Calculated properties

Task: estimate the PBE+SOC result for hexagonal TlBi$_{2}$ (P6/mmm).
Answer: density of electronic states g(E) within roughly 0.2 eV on either side of the Fermi level 0.517 states/eV per atom and mean Fermi velocity ⟨v$_{F}$⟩ 8.632 10⁵ m/s

Q: What does DFT (PBE) give for trigonal ordered Ga$_{0.5}$In$_{0.5}$Sb (P3m1) (biaxially strained by -2% in the (0001) plane)?
A: The density of electronic states g(E) within roughly 0.2 eV on either side of the Fermi level is 0.022 states/eV per atom.

Q: What does DFT (r2SCAN) give for tetragonal Sn$_{2}$HF (P$\bar{4}$m2) (at 6 gigapascals)?
A: The density of electronic states g(E) within roughly 0.2 eV on either side of the Fermi level is 0.317 states/eV per atom.

Q: What does DFT (PBE) give for tetragonal La$_{2}$Ag$_{4}$TlCd (P4/mmm) (under +1.8% shear between [001] and [110])?
A: The density of electronic states g(E) within roughly 0.2 eV on either side of the Fermi level is 0.709 states/eV per atom, the energy relative to the unstrained structure is 0.395 meV atom⁻¹ and the shear stress is 0.260 GPa.

Q: What does PBE+D3(BJ) give for 1T-platinum(IV) selenide (P$\bar{3}$m1)?
A: The density of electronic states g(E) within roughly 0.2 eV on either side of the Fermi level is 0.239 states/eV per atom, the isotropic shear modulus μ (Hill approximation) is 44.15 GPa, the modulus of elasticity (Hill average) is 109.6 GPa, the elastic constant C$_{11}$ is 193.1 GPa, the elastic constant C$_{12}$ is 61.30 GPa and the elastic constant C$_{13}$ is 43.26 GPa.

Q: What does r2SCAN+D3(BJ) give for orthorhombic GaAlNAs (Pmm2)?
A: The density of electronic states g(E) within roughly 0.2 eV on either side of the Fermi level is 0.127 states/eV per atom.

Q: What does DFT (PBE) give for tetragonal MnFeCo (I4mm) (under +1.12% shear between [100] and [001]) (remark: doubtful)?
A: The density of electronic states g(E) within roughly 0.2 eV on either side of the Fermi level is 1.503 states/eV per atom, the mean Fermi velocity ⟨v$_{F}$⟩ is 2.514 10⁵ m/s, the DOS spin polarization near E$_{F}$ is -28.06 %, the largest local spin magnetic moment μ$_{spin}$ is 1.872 Bohr magnetons, the energy relative to the unstrained structure is 0.638 meV atom⁻¹ and the shear stress is 1.687 GPa.

Q: What does DFT (PBE) give for HfSiCSn (P3m1) (on the lattice of GeSiCSn)?
A: The density of electronic states g(E) within roughly 0.2 eV on either side of the Fermi level is 0.166 states/eV per atom and the mean Fermi velocity ⟨v$_{F}$⟩ is 5.437 10⁵ m/s.

Task: estimate the DFT (LDA) result for HfMoSe3Te (P3m1).
Answer: density of electronic states g(E) within roughly 0.2 eV on either side of the Fermi level 0.367 states/eV per atom

Q: What does r2SCAN+rVV10 give for ZrPdSe4 (P2/m)?
A: The density of electronic states g(E) within roughly 0.2 eV on either side of the Fermi level is 0.222 states/eV per atom.

Q: What does DFT (LDA) give for trigonal MoTaS$_{2}$Se$_{2}$ (P3m1)?
A: The density of electronic states g(E) within roughly 0.2 eV on either side of the Fermi level is 0.436 states/eV per atom.

Task: estimate the DFT (LDA) result for cubic dicopper trioxide (Pn$\bar{3}$m).
Answer: density of electronic states g(E) within roughly 0.2 eV on either side of the Fermi level 0.817 states/eV per atom

Q: What does AM05 give for Co5Cu3 (P-6m2) (+1.2% biaxial strain in the (0001) plane)?
A: The density of electronic states g(E) within roughly 0.2 eV on either side of the Fermi level is 0.856 states/eV per atom, the DOS spin polarization near E$_{F}$ is -61.11 % and the largest local spin magnetic moment μ$_{spin}$ is 1.674 Bohr magnetons.

Q: What does PW91 give for a nanosheet of VSnSe$_{4}$ (+1.5% in-plane biaxial strain)?
A: The density of electronic states g(E) within roughly 0.2 eV on either side of the Fermi level is 0.544 states/eV per atom, the DOS spin polarization near E$_{F}$ is 64.87 %, the largest local spin magnetic moment μ$_{spin}$ is 1.255 Bohr magnetons, the energy relative to the unstrained structure is 4.288 meV atom⁻¹ and the average in-plane stress (tensile positive) is 1.045 N/m.

Q: What does DFT (PBE) give for trigonal Ag$_{2}$Bi$_{3}$ (P$\bar{3}$m1)?
A: The density of electronic states g(E) within roughly 0.2 eV on either side of the Fermi level is 0.439 states/eV per atom.

Q: What does DFT (r2SCAN) give for B20 NiSi (P213) (-1% uniaxial strain along [001])?
A: The density of electronic states g(E) within roughly 0.2 eV on either side of the Fermi level is 0.308 states/eV per atom.

Q: What does PW91 give for Heusler FeCo$_{2}$Ge (Fm$\bar{3}$m) (remark: doubtful)?
A: The density of electronic states g(E) within roughly 0.2 eV on either side of the Fermi level is 0.727 states/eV per atom and the DOS spin polarization near E$_{F}$ is -47.09 %.

Task: estimate the DFT (r2SCAN) result for monoclinic ordered Hf$_{0.4}$Ti$_{0.6}$N (C2/m) (+2% biaxial strain in (001), no Poisson relaxation).
Answer: density of electronic states g(E) within roughly 0.2 eV on either side of the Fermi level 0.420 states/eV per atom, energy relative to the unstrained structure 16.22 meV atom⁻¹ and mean biaxial stress (tension positive) 12.27 GPa

Task: estimate the rev-vdW-DF2 result for trigonal NbMoS$_{3}$Se (P3m1).
Answer: density of electronic states g(E) within roughly 0.2 eV on either side of the Fermi level 0.467 states/eV per atom

Q: What does DFT (PBE) give for orthorhombic HfWNbN$_{3}$ (Imm2)?
A: The density of electronic states g(E) within roughly 0.2 eV on either side of the Fermi level is 0.390 states/eV per atom.

Q: What does DFT (PBEsol) give for tetragonal WTeO$_{6}$ (P4/mmm) (at 15 gigapascals)?
A: The density of electronic states g(E) within roughly 0.2 eV on either side of the Fermi level is 0.025 states/eV per atom.

Q: What does RPBE give for tetragonal LiLaZn$_{4}$Ge$_{4}$ (P4mm)?
A: The density of electronic states g(E) within roughly 0.2 eV on either side of the Fermi level is 0.190 states/eV per atom.

Task: estimate the DFT (PBE) result for FeB-type titanium monosilicide (Pnma) (uniaxial strain ε = +1.5% along [010]).
Answer: density of electronic states g(E) within roughly 0.2 eV on either side of the Fermi level 0.304 states/eV per atom, energy relative to the unstrained structure 2.101 meV atom⁻¹ and uniaxial stress (tension positive) 3.091 GPa

Q: What does AM05 give for Li2CuBi (Fm-3m)?
A: The density of electronic states g(E) within roughly 0.2 eV on either side of the Fermi level is 0.335 states/eV per atom and the mean Fermi velocity ⟨v$_{F}$⟩ is 7.503 10⁵ m/s.